{"compound": "trigonal Ni2AuInSb (11-20)", "space_group": "P3m1", "system": "t_film = 8.5 Å", "method": "r2SCAN", "work function [eV]": 4.60}
{"compound": "hexagonal Y3RuAl3Sn2 (10-10)", "space_group": "P-62m", "system": "t_film = 6.2 Å", "method": "HSE03", "work function [eV]": 3.72}
{"compound": "rhombohedral Ti2VMo2 (0001)", "space_group": "R-3m", "system": "t_film = 18.0 Å", "method": "HSE06", "work function [eV]": 3.45}
{"compound": "Ag3In", "space_group": "P63/mmc", "system": "(0001) surface, 9.5 Å film", "method": "r2SCAN", "work function [eV]": 4.42}
{"compound": "tetragonal MoRu2Al (110)", "space_group": "P4/mmm", "system": "t_film = 8.4 Å", "method": "r²SCAN+SOC", "work function [eV]": 4.80}
{"compound": "D019 MoIr3 (0001)", "system": "t_film = 8.7 Å", "method": "mBEEF", "work function [eV]": 5.52}
{"compound": "TiMo3", "system": "slab model of the (010) surface, ~9 Å thick ({110} of the parent cubic lattice)", "method": "PBEsol", "work function [eV]": 4.58}
{"compound": "Ag7Al3", "space_group": "Pmm2", "system": "(110) surface, 4.7 Å film", "method": "HSE06", "work function [eV]": 4.34}
{"compound": "rhombohedral Ta2AlC (11-20)", "space_group": "R3m", "system": "t_film = 7.7 Å", "method": "r²SCAN+D3(BJ)-ATM+SOC", "work function [eV]": 3.74}
{"compound": "rhombohedral Y2SiSe (10-10)", "space_group": "R-3m", "system": "t_film = 3.5 Å", "method": "PBEsol", "work function [eV]": 4.14}
{"compound": "tetragonal Y2NBi (100)", "space_group": "P4/nmm", "system": "t_film = 6.8 Å", "method": "PBEsol", "work function [eV]": 3.37}
{"compound": "TaNbW4", "space_group": "P-3m1", "system": "(10-10) surface, 11.7 Å film", "method": "r²SCAN+SOC", "work function [eV]": 4.22}
{"compound": "HfZrCoAs", "system": "slab model of the (100) surface, ca. 10 Å thick, in the ordered crystal's own setting, outermost As sites occupied by P", "method": "PBEsol", "work function [eV]": 4.01}
{"compound": "La2Pt6Zn", "system": "slab model of the (0001) surface, ca. 12 Å thick, in the ordered crystal's own setting, outermost Pt sites occupied by Ir", "method": "r2SCAN", "work function [eV]": 5.42}
{"compound": "TaWS2Se2", "system": "Va_Se[0] (next to 1 Ta and 2 W) in a sheet, calculated in a cell of 36 atoms", "method": "HSE06", "remark": "doubtful", "work function [eV]": 5.74}
{"compound": "TiRh5", "space_group": "Cmmm", "system": "(100) surface, 7.6 Å film", "method": "vdW-DF3-opt1", "work function [eV]": 4.98}
{"compound": "tetragonal YAu2Al2 (100)", "space_group": "I4/mmm", "system": "t_film = 4.1 Å", "method": "r2SCAN", "work function [eV]": 4.52}
{"compound": "orthorhombic MoIrAl (100)", "space_group": "Imma", "system": "t_film = 13.7 Å", "method": "r²SCAN+SOC", "work function [eV]": 5.02}
{"compound": "orthorhombic Ag2PdO2 (010)", "space_group": "Immm", "system": "t_film = 6.7 Å", "method": "HSE06", "work function [eV]": 5.15}
{"compound": "hexagonal Nb2Mn3Al (10-10)", "space_group": "P6_3/mmc", "system": "t_film = 4.2 Å", "method": "HSE06", "remark": "doubtful", "work function [eV]": 4.00}
{"compound": "Pt5Ni", "space_group": "Cmmm", "system": "(010) surface, 5.8 Å film", "method": "HSE06", "work function [eV]": 5.61}
{"compound": "monoclinic CaMgAuAl (001)", "space_group": "C2/m", "system": "t_film = 7.6 Å", "method": "PBEsol", "work function [eV]": 3.30}
{"compound": "orthorhombic RbKPt2O4 (010)", "space_group": "Amm2", "system": "t_film = 9.5 Å", "method": "TM", "work function [eV]": 3.47}
{"compound": "tetragonal Y3PdCu2 (110)", "space_group": "P4/mmm", "system": "t_film = 4.9 Å", "method": "PBEsol", "work function [eV]": 3.10}